With HSE, we obtain for FrCsMnF5 in Pmmm a theoretical band gap E_g of 4.21 eV.

With HSE, we obtain for B-Ta2O5 (+1% (100) biaxial strain) a longest O bond length in the first coordination shell of 2.175 angstrom and a lattice strain Δd/d_0 of the (100) planes of -0.489 %.

With GGA-PBEsol, we obtain for monoclinic CoPdB2 in No. 14 a density of states within about 0.4 eV of the Fermi energy of 0.468 states/eV per atom.

Calculations on NiSi2 in Fm-3m with PET-OMat-S (machine-learned potential) yield a longitudinal sound velocity v_l (polycrystalline) of 6.373 km s⁻¹, a v_t (polycrystal) of 2.868 km s⁻¹ and a Debye temperature derived from elastic moduli of 406.1 K.

Calculations on hexagonal NiAuCu3In in No. 187 with PET-OMat-S (machine-learned potential) (remark: without LO-TO splitting) yield a highest optical phonon frequency at Γ of 223 cm-1.

Calculations on triclinic Au2Mo2O7 in No. 2 with GGA-PBEsol (remark: without LO-TO splitting) yield a highest optical phonon frequency at Γ of 996 cm-1.

With rev-vdW-DF2, we obtain for rhombohedral GeI3 in No. 148 (at p = 8 GPa) a theoretical min. direct gap of 1.235 eV.

With r2SCAN+rVV10, we obtain for hexagonal ordered Ge0.75Si0.25C in No. 187 (-2% uniaxial deformation along [11-20]) a directional harmonic mean hole mass ⟨1/m_h*⟩⁻¹ of 0.700 m_0, an E_strain of 8.661 meV atom⁻¹ and a uniaxial stress (tension positive) of -9.106 GPa.

With DFT-LDA, we obtain for Na3AuS2 in R32 (on the lattice of Ag3AuS2) a CBM effective mass of 0.49 m_0.

Calculations on hexagonal NiCo5Ge3 in No. 193 (at p = 4 GPa) with r²SCAN (remark: doubtful) yield a volume per atom of 11.2 Å^3/atom.

Calculations on monoclinic NaMnSi2O6 in No. 15 (non-spin-polarized) with r²SCAN (remark: doubtful) yield a theoretical band gap E_g of 0.00 eV.

Calculations on monoclinic RbCr5S8 in No. 12 (+1% (001) biaxial strain) with AM05 yield a theoretical band gap E_g of 0.27 eV.

Calculations on antiperovskite Sc3InN in Pm-3m (+0.5% uniaxial strain along [001]) with AM05 yield a density of states within about 0.2 eV of the Fermi energy of 0.489 states/eV per atom.

With GGA-PBEsol, we obtain for tetragonal ScRhIn5 in No. 123 (-0.5% uniaxial deformation along [100]) a density of states within about 0.2 eV of the Fermi energy of 0.323 states/eV per atom, an E_strain of 0.205 meV atom⁻¹ and a uniaxial stress (tension positive) of -0.582 GPa.

With PET-OMat-S (machine-learned potential), we obtain for orthorhombic WTi2IrO8 in No. 35 (remark: without LO-TO splitting) a highest optical phonon frequency at Γ of 763 cm-1.

With GW (G0W0@r2SCAN), we obtain for triclinic Mg4CdHgS6 in No. 1 (keeping the Mg4CdHgSe6 lattice) a theoretical band gap E_g of 3.04 eV.

Calculations on tetragonal BaCaMnO4 in No. 107 (+1.5% uniaxial deformation along [001]) with PBEsol+U yield a net magnetic moment μ of 0.00 μB/atom.

Calculations on orthorhombic Ga5Sb3Se3 in No. 25 with GLLB-SC yield a theoretical band gap E_g of 0.41 eV.

Calculations on ULa2O6 in P-3m1 with LDA+U yield a CBM effective mass of 5.06 m_0.

Calculations on cubic TiNiPtAl in No. 216 with SOGGA11 yield a density of states within about 0.2 eV of the Fermi energy of 0.880 states/eV per atom and an avg. Fermi velocity v_F of 2.824 10⁵ m/s.

With DFT-LDA, we obtain for orthorhombic CsAgPdSe2 in No. 44 a volume per atom of 26.2 Å^3/atom.

Calculations on tetragonal ordered HfCuGe0.5Si0.5As in No. 115 with r2SCAN+SOC yield a ΔE_f of -0.57 eV per atom.

With PET-OMat-S (machine-learned potential), we obtain for Sr5CaLi4 in P4/mmm (remark: without LO-TO splitting) a highest optical phonon frequency at Γ of 222 cm-1.

Calculations on monoclinic ordered Ga0.125Al0.875P0.25As0.75 in No. 6 (-1% (100) biaxial strain) with M06-2X yield a theoretical band gap E_g of 4.12 eV.